We ran r²SCAN+rVV10 on the reaction Cl* + H* → HCl(g) (recombinative desorption) with one atom from each of two neighbouring top atoms that aren't dimerised (SiH-Cl and SiH-H) on otherwise H-covered Si(001)-2×1 with its in-plane lattice constant strained by +1.5% (surface cell area 2.44 nm²) and found that its ΔZPE‡ is -0.09 eV and its ΔZPE of reaction (to separated products) is -0.07 eV.
When the reaction O-H* + AlMe2(OiPr) → O-AlMe2* + iPrOH (first ligand exchange) on α-cristobalite SiO2(101) with a single-silanol density of 4.9 nm⁻² (1.63 nm² surface cell) is calculated with r²SCAN+rVV10, the ΔE_ZPE for the forward barrier from the adsorbed state is -0.13 eV, the ZPE(TS) − ZPE(separated reactants) is -0.08 eV, the ZPE correction to the pre-reaction adsorption energy is 0.05 eV and the ΔZPVE from isolated reactants to isolated products is 0.03 eV.
When the reaction Cl* + H* → HCl(g) (recombinative desorption; both atoms leave one Ge atom) with both atoms from the first of two neighbouring top atoms that aren't dimerised (GeH-Cl and GeH-H) on 2×1-reconstructed Si(001) with a single atomic layer of Ge at the surface, otherwise H-saturated (surface cell area 2.36 nm²) is calculated with r²SCAN+rVV10, the ΔZPE‡ is -0.11 eV and the ΔZPE of reaction (to separated products) is -0.06 eV.
We ran r²SCAN+rVV10 on the etch step (*F)2(*O)3AlF → the surface without it + AlF3(g) (AlF3 leaving; once the site has reacted with 3 HF) on bare (0001) surface of α-Al2O3 (surface unit cell of 1.37 nm²) (remark: it's only for a move to another site; the saddle may be that of another motion) and found that its zero-point energy correction to the barrier height is 0.00 eV.
When the ligand transfer F* + SiCl4 → Cl* + SiFCl3, which hands Cl to a top Ga atom (originally bonded to 5 F) on 5-coordinated surface site of GaF3 (01-12) (surface unit cell of 2.01 nm²) is calculated with r²SCAN+rVV10, the zero-point vibrational energy correction to the barrier from the adsorbed state is 0.00 eV, the zero-point vibrational energy correction to the TS energy, with separated reactants as the zero of energy is 0.02 eV, the ZPE correction to the adsorption energy before reaction is 0.02 eV and the reaction ZPE change, ΔZPE_rxn (separated products minus separated reactants) is 0.01 eV.
We ran r²SCAN+rVV10 on the reaction O-TaCl4* + H2O → O-TaCl3(OH)* + HCl (co-reactant's ligand exchange; following O-H* + TaCl5 → O-TaCl4* + HCl; the grafted Ta is bonded to one O and one OH of the surface) on OH-terminated amorphous InGaZnO4 (6.9 OH/nm²) (surface cell area 1.16 nm²) (remark: one patch of a glass that a learned potential made; other bonds change too) and found that its zero-point correction to E_a from the adsorbed state is -0.04 eV and its ZPE correction to the adsorption energy of the unreacted adsorbed state is 0.12 eV.
When the etch step *NH + HBr(g) → Br (on 1 Si) + *NH-H (HBr splitting its H-Br bond; once the site has reacted with 1 HBr) on bare β-Si3N4(0001) (1.50 nm² cell) is calculated with r²SCAN+rVV10 (remark: the surface is metastable, as it has a lower form), the ZPE(TS) − ZPE(adsorbed reactant) is -0.01 eV, the change in zero-point energy from the separated reactants to the transition state is 0.04 eV, the zero-point energy correction to the adsorption energy prior to reaction is 0.05 eV and the ZPE correction to the reaction energy (separated reactants → product) is 0.19 eV.
We ran r²SCAN+rVV10 on the etch step (*Ge)2(*GeH)GeF + HCl(g) → (*Ge)2GeClF + *GeH2 (HCl breaking the Ge-Ge dimer bond) on Ge(100)-(2×1), with one H on each dimer atom (1.28 nm² cell) and found that its ZPE(TS) − ZPE(adsorbed reactant) is -0.09 eV, its change in zero-point energy from the separated reactants to the transition state is -0.04 eV, its zero-point energy correction to the adsorption energy prior to reaction is 0.05 eV and its ZPE correction to the reaction energy (separated reactants → product) is 0.05 eV.
When the etch step *AlF + HCl(g) → *AlF-Cl + H (on 1 N) (HCl splitting its H-Cl bond) on AlN(10-10), with one F on each top Al and one H on each top N (0.93 nm² cell) is calculated with r²SCAN+rVV10, the ZPE(TS) − ZPE(adsorbed reactant) is -0.05 eV, the change in zero-point energy from the separated reactants to the transition state is -0.01 eV, the zero-point energy correction to the adsorption energy prior to reaction is 0.04 eV and the ZPE correction to the reaction energy (separated reactants → product) is 0.14 eV.
When the ligand transfer F* + Al(CH3)3 → CH3* + AlF(CH3)2, which hands CH3 to a top Sn atom (originally bonded to 6 F) on SnF4(001) (1.65 nm² cell) is calculated with r²SCAN+rVV10 (remark: its electronic state is in doubt), the zero-point vibrational energy correction to the barrier from the adsorbed state is 0.03 eV and the ZPE correction to the adsorption energy before reaction is 0.04 eV.
We ran r²SCAN+rVV10 on the reaction SiH2Cl2(g) → SiH2Cl* + Cl* (dissociative adsorption) at the two atoms of one dimer (bare Si and bare Si) on Si(001)-(2×1) with H on the surrounding sites and one subsurface C atom right under the reaction site (surface cell area 2.36 nm²) and found that its zero-point correction to E_a from the adsorbed state is -0.01 eV, its ZPE correction to the apparent activation barrier, measured from the separated reactants is 0.00 eV, its ZPE correction to the adsorption energy of the unreacted adsorbed state is 0.01 eV and its zero-point energy correction to the reaction energy from the separated reactants to the product is 0.02 eV.
When the reaction SiH4(g) → SiH3* + H* (dissociative adsorption; SiH3 goes to the P atom and H to the Ga atom) at two bonded surface atoms (bare Ga and bare P) on clean GaP(110) (1.25 nm² cell) is calculated with r²SCAN+rVV10, the ΔE_ZPE for the forward barrier from the adsorbed state is -0.02 eV, the ZPE(TS) − ZPE(separated reactants) is 0.02 eV, the ZPE correction to the pre-reaction adsorption energy is 0.04 eV and the zero-point correction to the reaction energy (from the separated reactants to the product) is 0.03 eV.
We ran r²SCAN+rVV10 on the reaction MeOH → OMe* + H* (dissociative adsorption) on Ru(0001)-(2×2)-O surface (0.25 ML, hcp sites) (surface cell area 1.01 nm²) and found that its zero-point correction to E_a from the adsorbed state is -0.13 eV, its ZPE correction to the apparent activation barrier, measured from the separated reactants is -0.05 eV, its ZPE correction to the adsorption energy of the unreacted adsorbed state is 0.07 eV and its zero-point energy correction to the reaction energy from the separated reactants to the product is -0.02 eV.
We ran r²SCAN+rVV10 on the reaction Cl* + H* → HCl(g) (recombinative desorption) at neighbouring atoms of two dimers in one row (Ge-Cl and Sn-H) on otherwise clean Ge(001)-2×1 (2.56 nm² cell) and found that its ΔZPE‡ is -0.08 eV and its ΔZPE of reaction (to separated products) is -0.03 eV.
We ran r²SCAN+rVV10 on the reaction Bi (adatom) + Sb (top layer) → Bi (top layer) + Sb (adatom) (an adatom's exchange into the top layer) on clean GaSb(110) surface (surface cell area 1.58 nm²) and found that its ΔZPE‡ is -0.01 eV and its ΔE_ZPE of the reaction is -0.01 eV.
When the reaction SiH4(g) → SiH3* + H* (dissociative adsorption) at the two atoms of one dimer (bare As and bare As) on clean GaAs(001) β2(2×4) (dimer in the top layer, surface cell of 2.55 nm²) is calculated with r²SCAN+rVV10, the zero-point correction to E_a from the adsorbed state is -0.08 eV, the ZPE correction to the apparent activation barrier, measured from the separated reactants is -0.05 eV, the ZPE correction to the adsorption energy of the unreacted adsorbed state is 0.04 eV and the zero-point energy correction to the reaction energy from the separated reactants to the product is 0.03 eV.